DFT results

Q: What does r²SCAN give for amorphous Si70Ge16B14 oxide (remark: a learned potential made the glass)?
A: The static dielectric constant is 4.061.

Task: estimate the r2SCAN+rVV10 result for amorphous Ge38As31Se31 (remark: a learned potential made the glass; this method failed its lab check; its conductivities tend to be low).
Answer: Allen-Feldman thermal conductivity (600 K) 0.209 W/(m K)

Task: estimate the r²SCAN result for Ni54Pt28Al18 glass (remark: a learned potential made the glass).
Answer: density 12.030 g/cm³, mean coordination 12.03, mean bond length 2.588 Å and formation energy -0.279 eV/atom

Task: estimate the r2SCAN+rVV10 result for amorphous 43.6In2O3–49.6SnO2–6.8Ga2O3 (mol%) (remark: a learned potential made the glass; this method failed its lab check; its conductivities tend to be low).
Answer: Allen-Feldman thermal conductivity (600 K) 0.894 W/(m K)

Task: estimate the r2SCAN+rVV10 result for amorphous Si0.7Al0.3O1.463N0.258 (remark: a learned potential made the glass).
Answer: harmonic heat capacity (500 K) 0.980 J/(g K) and harmonic heat capacity (600 K) 1.04 J/(g K)

Task: estimate the r2SCAN+rVV10 result for amorphous 38.4In2O3–40SnO2–14.4Ga2O3–7.2Al2O3 (mol%) (remark: a learned potential made the glass).
Answer: density 6.26 g/cm³

Q: What does r2SCAN+rVV10 give for amorphous 64.5TiO2–21.5SiO2–7.5La2O3–6.5HfO2 (mol%) (remark: a learned potential made the glass)?
A: The density is 4.42 g/cm³.

Q: What does r²SCAN give for amorphous Co50Fe39B11 (remark: a learned potential made the glass)?
A: The density is 8.08 g/cm³.